[hybrid DFT (HSE06)] Rb2TlSbBr6 in Fm-3m: total magnetic moment per atom = 0.0 μB/atom